Computed values

1. P–S bond cleavage on electron attachment to gas-phase PS giving S⁻ and neutral P: CCSD(T)//ωB97X-D3(BJ) (remark: not checked against measurements) thermochemical reaction threshold ΔE(0 K) 2.31 eV
2. the gas-phase dissociative electron attachment e⁻ + Si2H5Cl → SiH2Cl + SiH3⁻, parent molecule: chlorodisilane: r2SCAN-D4//ωB97X-D3(BJ) (remark: not checked against measurements) thermochemical reaction threshold ΔE(0 K) 1.73 eV
3. gas-phase dissociative ionization e⁻ + ZrCl3(NHtBu) → ZrCl2(NHtBu) + Cl⁺ + 2 e⁻: B2GP-PLYP-D3(BJ)//ωB97X-D3(BJ) (remark: not checked against measurements) thermochemical reaction threshold ΔE(0 K) 17.97 eV
4. dissociative electron attachment to gas-phase SnHI₂ yielding SnI₂⁻ + H: CCSD(T)//ωB97X-D3(BJ) (remark: not checked against measurements) thermochemical reaction threshold ΔE(0 K) -0.72 eV
5. electron-induced dipolar dissociation of gaseous GaCl₃(OH₂) into Cl⁻ and GaCl₂(OH₂)⁺: r2SCAN-D4//ωB97X-D3(BJ) (remark: not checked against measurements) thermochemical reaction threshold ΔE(0 K) 7.79 eV
6. dissociative electron attachment to gas-phase ZrClBr₂ yielding ZrClBr⁻ + Br: r2SCAN-D4//ωB97X-D3(BJ) (remark: not checked against measurements; a ground state's spin is unsure) thermochemical reaction threshold ΔE(0 K) 3.26 eV
7. gas-phase dissociative ionization e⁻ + WOCl4(NHMe2) → WOCl4⁺ + HNMe2 + 2 e⁻: ωB97M-V//ωB97X-D3(BJ) (remark: not checked against measurements) thermochemical reaction threshold ΔE(0 K) 11.48 eV
8. gas-phase dissociative electron attachment e⁻ + Nb(NtBu)Br2 → Nb(NtBu)Br + Br⁻: ωB97M-V//ωB97X-D3(BJ) (remark: not checked against measurements) thermochemical reaction threshold ΔE(0 K) 1.00 eV
9. electron-induced dipolar dissociation of gaseous SnCl₃(NCO) into Cl⁻ and SnCl₂(NCO)⁺: ωB97M-V//ωB97X-D3(BJ) (remark: not checked against measurements) thermochemical reaction threshold ΔE(0 K) 8.63 eV
10. Os–H bond cleavage on electron attachment to gas-phase OsH giving H⁻ and neutral Os: r2SCAN-D4//ωB97X-D3(BJ) (remark: not checked against measurements) thermochemical reaction threshold ΔE(0 K) 2.09 eV
11. dissociative electron attachment to gas-phase SiCl₃Br yielding SiCl₃⁻ + Br: PBE0-D3(BJ)//ωB97X-D3(BJ) (remark: not checked against measurements) thermochemical reaction threshold ΔE(0 K) 1.04 eV
12. electron-impact production of Br⁺ from gaseous YBr with neutral Y and 2 free electrons in the final state: r2SCAN-D4//ωB97X-D3(BJ) (remark: not checked against measurements; includes a large, rough spin-orbit shift; an atom's spin-orbit lowering may be too small) thermochemical reaction threshold ΔE(0 K) 16.13 eV
13. the gas-phase ion-pair formation e⁻ + P(CF3)2 → P(CF3)⁺ (rearranged) + CF3⁻ + e⁻: ωB97M-V//ωB97X-D3(BJ) (remark: not checked against measurements) thermochemical reaction threshold ΔE(0 K) 9.01 eV
14. gas-phase formation of the bare Si⁺ ion via e⁻ + Si(OSiH₃) → Si⁺ + SiH₃O + 2e⁻: CCSD(T)//ωB97X-D3(BJ) (remark: not checked against measurements) thermochemical reaction threshold ΔE(0 K) 13.34 eV
15. the gas-phase dissociative electron attachment e⁻ + InH(NH2) → In(NH2) + H⁻: r2SCAN-D4//ωB97X-D3(BJ) (remark: not checked against measurements) thermochemical reaction threshold ΔE(0 K) 0.50 eV
16. the gas-phase dissociative electron attachment e⁻ + Co(SiCl3)(CO) → Co(SiCl3)⁻ + CO: B2GP-PLYP-D3(BJ)//ωB97X-D3(BJ) (remark: not checked against measurements; a ground state's spin is unsure) thermochemical reaction threshold ΔE(0 K) -0.03 eV